First-principles data

According to r2SCAN with HSE06 band edges, N(O) in monoclinic Hf₃O₃N₂ in Cm, No. 8 (2a position (0.17, 0, 0.87), optimal growth conditions for forming this defect) (remark: further charges may be stable) has a formation energy at the VBM for charge state 0 of 1.84 eV and a formation energy at the VBM for charge state -1 of 2.33 eV.
At the r2SCAN+rVV10 with HSE06 band edges level, Cuᵢ in orthorhombic SnO in Pmn2₁, No. 31 (at the defect's most favorable μ limit) (remark: further charges may be stable) shows a formation energy at the VBM for charge state +1 of -0.17 eV.
According to r2SCAN with HSE06 band edges, S(N) in monoclinic Zr₃O₃N₂ in Cm, No. 8 (2a position (0.09, 0, 0.18), optimal growth conditions for forming this defect) (remark: further charges may be stable) has a formation energy at the VBM for charge state +1 of -0.24 eV.
At the r2SCAN with HSE06 band edges level, W(Ta) in monoclinic TaON in C2/m, No. 12 (4i site at (0.19, 0, 0.8), under the growth conditions most favorable for the defect) shows a formation energy at the VBM for charge state +1 of -1.62 eV.